First-principles data

- BaSiN2(010) with a TaN(10-11) (P-62m) overlayer: r²SCAN+rVV10 with HSE06 band edges (remark: this method failed a lab check: a barrier's change between two metals on one substrate) electron barrier 3.66 eV, hole barrier 0.48 eV
- monolayer MoS2 on NbC(100): r²SCAN+rVV10 with HSE06 band edges (remark: this method failed a lab check: a barrier's change between two contacts, against spectra) electron barrier 0.199 eV, hole barrier 1.878 eV
- Ti2CCl2/single-layer MoTe2: r²SCAN+rVV10 with HSE06 band edges (remark: this method failed a lab check: a barrier's change between two contacts, against spectra) electron barrier 0.845 eV, hole barrier 0.531 eV
- MoSe2(0001) with a Pt2Si3(0001) overlayer: r²SCAN+rVV10 with HSE06 band edges (remark: this method failed a lab check: a barrier's change between two metals on one substrate) electron barrier 0.30 eV, hole barrier 1.10 eV
- RbN3(001) with a Ti2AlC(0001) overlayer: r²SCAN+rVV10 with HSE06 band edges (remark: this method failed a lab check: a barrier's change between two metals on one substrate) electron barrier 2.73 eV, hole barrier 2.83 eV
- Al2O3(0001) (corundum type)/Pd(111) interface: r²SCAN+rVV10 with HSE06 band edges electron barrier 5.84 eV
- film of a-Y0.6P0.4O1.9 on 4H-SiC: r²SCAN with hybrid band edges (remark: a learned potential made the glass; this method failed a lab check: barrier for electrons) electron barrier 1.761 eV
- Ga2Te5(100) with a Ti2InN(0001) overlayer: r²SCAN+rVV10 with HSE06 band edges (remark: this method failed a lab check: a barrier's change between two metals on one substrate) electron barrier 0.75 eV, hole barrier 0.75 eV
- KAlF4(001) with a V3Sb(100) overlayer: r²SCAN+rVV10 with HSE06 band edges (remark: this method failed a lab check: a barrier's change between two metals on one substrate) electron barrier 2.59 eV, hole barrier 7.11 eV
- Tl/6H-SiC(000-1) stack: r²SCAN with HSE06 band edges (remark: this method failed its lab check) electron barrier 1.90 eV, hole barrier 1.01 eV
- Hg3S2Cl2(100) with a TaIr3(100) overlayer: r²SCAN+rVV10 with HSE06 band edges (remark: this method failed a lab check: a barrier's change between two metals on one substrate) electron barrier 1.15 eV, hole barrier 1.92 eV
- YS on InGaP2(110): r²SCAN with HSE06 band edges (remark: this method failed its lab check) electron barrier 0.65 eV, hole barrier 1.09 eV
- SnF4(001) with a hexagonal NbN(10-10) overlayer: r²SCAN+rVV10 with HSE06 band edges (remark: this method failed a lab check: a barrier's change between two metals on one substrate) electron barrier 0.05 eV, hole barrier 5.50 eV
- Pt2Ga3/InGaAs2(001) stack: r²SCAN with HSE06 band edges (remark: this method failed its lab check) electron barrier 0.00 eV, hole barrier 0.52 eV
- B-type pentoxide-structured Ta2O5(111)/Pt(001) interface: r²SCAN+rVV10 with HSE06 band edges electron barrier 1.73 eV; vs measured: Pt on Ta2O5: Schottky barrier for electrons = 0.7 eV (film, in Pt/Ta2O5/HfO2-x/Ti memristor stack)
- P63/mmc Ti2AlC(0001) on I4/mmm Sr2ZnN2(110): r²SCAN+rVV10 with HSE06 band edges (remark: this method failed a lab check: a barrier's change between two metals on one substrate) electron barrier -0.12 eV, hole barrier 1.74 eV
- VN/GaN(10-10) stack: r²SCAN with HSE06 band edges (remark: this method failed its lab check) electron barrier 0.97 eV, hole barrier 2.18 eV
- AgCu2PS4(010) with an In(101) overlayer: r²SCAN+rVV10 with HSE06 band edges (remark: this method failed a lab check: a barrier's change between two metals on one substrate) electron barrier 1.10 eV, hole barrier 1.40 eV
- Zr-terminated orthorhombic perovskite-structured SrZrO3(101)/Li(110) interface: r²SCAN+rVV10 with HSE06 band edges electron barrier 0.68 eV
- film of a-ZnO0.73N0.18 on single-layer WS2: r²SCAN with hybrid band edges (remark: a learned potential made the glass; this method failed its lab check) electron barrier 0.245 eV, hole barrier -0.177 eV
- NbSe2/single-layer HfS2: r²SCAN+rVV10 with HSE06 band edges (remark: this method failed a lab check: a barrier's change between two contacts, against spectra) electron barrier 0.843 eV, hole barrier 1.21 eV
- Hf2Si/Si(001) stack, with Ti segregation: r²SCAN with HSE06 band edges (remark: this method failed its lab check) electron barrier 0.27 eV, hole barrier 0.85 eV
- Pm-3m TbZn(100) on P4/nmm SmSF(001): r²SCAN+rVV10 with HSE06 band edges (remark: this method failed a lab check: a barrier's change between two metals on one substrate; 4f levels left out) electron barrier -0.32 eV, hole barrier 2.36 eV
- F as an interstitial at the interface of C54-TiSi2(311) on Si(111), 1.3×10¹⁴ per cm²: HSE06 (remark: another sort of site lies lower; an idealized interface; the same calculation in r2SCAN failed its lab check) electron barrier 0.43 eV, hole barrier 0.72 eV
- TaRu/InAlAs2(001) stack: r²SCAN with HSE06 band edges (remark: this method failed its lab check) electron barrier 0.74 eV, hole barrier 0.62 eV
- Fm-3m CoSi2(110) on Pcca BiGaO3(001): r²SCAN+rVV10 with HSE06 band edges (remark: this method failed a lab check: a barrier's change between two metals on one substrate) electron barrier 0.81 eV, hole barrier 2.13 eV
- ScB12/H-terminated diamond(111) stack: r²SCAN with HSE06 band edges (remark: this method failed its lab check) electron barrier 4.81 eV, hole barrier 0.49 eV
- WB2 on InAs(110): r²SCAN with HSE06 band edges (remark: this method failed its lab check) electron barrier -0.41 eV, hole barrier 0.66 eV
- TiO2(101) (P42/mnm) with a Mo2C(010) overlayer: r²SCAN+rVV10 with HSE06 band edges (remark: this method failed a lab check: a barrier's change between two metals on one substrate) electron barrier 0.73 eV, hole barrier 2.64 eV
- CoSi2 on α-Ga2O3(11-20): r²SCAN with HSE06 band edges (remark: this method failed its lab check) electron barrier 0.16 eV, hole barrier 4.46 eV
- TaGe2/InGaAs2(001) stack: r²SCAN with HSE06 band edges (remark: this method failed a lab check: a barrier's change between two contacts on one III–V crystal; this method failed a lab check: a barrier's change between two nitrides or other such compounds on Si or Ge) electron barrier -0.02 eV, hole barrier 0.54 eV
- Ru2Si/Si(110) stack, with Se segregation: r²SCAN with HSE06 band edges (remark: this method failed its lab check) electron barrier 0.27 eV, hole barrier 0.85 eV